DFT results

| Crystal | System | Theory | Remark | Result |
|---|---|---|---|---|
| Ru(0001) with 1 ML of H in fcc sites | Cl atom (bonded to 3 Ru of the surface) of reacted Cl2 (split into 2 × Cl (on Ru)), coverage 0.99 per nm² | RPBE ΔSCF on r2SCAN+rVV10 geometries | other products may be lower | chlorine 2p3/2 electron binding energy below the Fermi level after calibration against a single experimental peak 198.67 eV |
| bare amorphous Al2O3 | Cl atom (in Cl3Ti; bonded to Ti; Cl-Ti 2.22 Å) of reacted TiCl4 (split into Cl3Ti (on Al and O) and Cl (on Al)), coverage 0.90 per nm² | PBEsol ΔSCF on r2SCAN+rVV10 geometries | its lab check passed, but had no case like this; one small patch, and a learned potential made the glass; other products may be lower | Cl 2p3/2 BE (vs. E_vac of the adsorbate-free surface, one-point calibration to experiment) 204.85 eV |
| silanol-terminated SiO2 (α-cristobalite, (101) face) with 4.9 single ≡Si–OH sites per nm² | Cl atom (in C2H5Cl3Mo; bonded to Mo; accepting an H bond from O) of the adsorbed product of the step O-MoCl4* + BEt3 → O-MoEtCl3* + BEt2Cl (earlier: MoCl5 binds at O-H and loses Cl as HCl), coverage 0.61 per nm² | r2SCAN ΔSCF on r2SCAN+rVV10 geometries | its lab check passed, but had no case like this; the product may have lower forms | Cl 2p3/2 BE (vs. E_vac of the adsorbate-free surface, one-point calibration to experiment) 205.22 eV |
| a-HfO2 with OH coverage of 6.7 nm⁻² | Cl atom (bonded to Si; accepting an H bond from O; one of 3 alike) of intact adsorbed SiCl4, coverage 0.84 per nm² | r2SCAN ΔSCF on r2SCAN+rVV10 geometries | its lab check passed, but had no case like this; one small patch, and a learned potential made the glass; at best metastable, as a reacted form is lower | Cl 2p3/2 BE (vs. E_vac of the adsorbate-free surface, one-point calibration to experiment) 202.93 eV |
| bare Si(100), with buckled dimers (p(2×2)) | Cl atom (bonded to S, and to Si of the surface; one of 2 alike) of intact adsorbed SOCl2, coverage 0.85 per nm² | r2SCAN ΔSCF on r2SCAN+rVV10 geometries | its lab check passed, but had no case like this; at best metastable, as a reacted form is lower; a bond of the surface opens; less sure, as electrons probably drifted into a level that the hole pulls down | Cl 2p3/2 BE (vs. E_vac of the adsorbate-free surface, one-point calibration to experiment) 204.29 eV |
| a-InGaZnO4 with OH coverage of 6.9 nm⁻² | Cl atom (bonded to Ga of the surface) of reacted SiH2Cl2 (split into ClH2Si (on O) and Cl (on Ga)), coverage 0.86 per nm² | HSE06 ΔSCF on r2SCAN+rVV10 geometries | its lab check passed, but had no case like this; one small patch, and a learned potential made the glass; the surface is metastable, as it has a lower form; other products may be lower | Cl 2p3/2 BE (vs. E_vac of the adsorbate-free surface, one-point calibration to experiment) 203.54 eV |
| amorphous Si3N4 with areal densities of 4.3 × 10¹⁴ NH2/cm² and 4.3 × 10¹⁴ NH/cm² | Cl atom (bonded to Si) of intact adsorbed SiH2Cl2, coverage 0.86 per nm² | HSE06 ΔSCF on r2SCAN+rVV10 geometries | its lab check passed, but had no case like this; one small patch, and a learned potential made the glass; the surface is metastable, as it has a lower form | Cl 2p3/2 BE (vs. E_vac of the adsorbate-free surface, one-point calibration to experiment) 203.74 eV |
| bare Mo(110) | Cl atom (in Cl3Ta; bonded to Ta) of reacted TaCl5 (split into Cl3Ta (on Mo) and 2 × Cl (on Mo)), coverage 0.89 per nm² | r2SCAN ΔSCF on r2SCAN+rVV10 geometries | its lab check passed, but had no case like this; other products may be lower; a charge-transfer final state, so the main line may lie higher | chlorine 2p3/2 electron binding energy below the Fermi level after calibration against a single experimental peak 198.66 eV |